DFT results

[r2SCAN] CuGa5Se8 (space group C2), (20-1) surface: surface formation energy = 0.41 J m-2